First-principles data

Compound, Case, Theory, Remark, Surface segregation energy of a substitutional solute from bulk CuAl₂ onto the CuAl₂ fracture surface (< 0 when bound) [eV]
Si substituting for Cu at the coincidence interface of Al-terminated θ-CuAl2(001) with O-terminated α-quartz SiO2(0001), "one solute atom per 1.08 nm², with SiO₂ strained 3.5% and -0.4% to fit a 3:5 surface-cell match at 15° rotation", r2SCAN, "not checked against measurements; an idealized interface, with no sites tried inside the SiO2; the partner has distorted; the conductor would break within itself first; the fracture surfaces are metastable; the bare oxygen-rich face may have a lower form", -0.11